First-principles data

| Crystal | Space group | Case | Theory | Result |
|---|---|---|---|---|
| Zr₃AlC₂ MAX phase | - | - | DFT (PBE) | formation energy per atom -0.81 eV per atom |
| ordered Sn₀.₅Ge₀.₅S₀.₅Se₀.₅ | - | 2D form | HSEsol | computed electronic band gap 1.27 eV |
| tetragonal Ti-Ru-Al compound Ti₂RuAl₃ | I4̄m2, tetragonal | (001) in-plane biaxial strain of +2.4%, no out-of-plane cell relaxation | DFT (PBEsol) | density of states within about 0.4 eV of the Fermi energy 0.563 states/eV per atom; strain energy 13.85 meV atom⁻¹; avg. in-plane stress (+ = tension) 6.201 GPa |
| trigonal VPt₂Se₄Te₂ | P3̄m1, trigonal | at p = 4 GPa | DFT (PBE) | density of states within about 0.2 eV of the Fermi energy 0.467 states/eV per atom; spin polarisation in the vicinity of the Fermi level 66.12 %; highest spin moment of any atom 2.056 μ_B |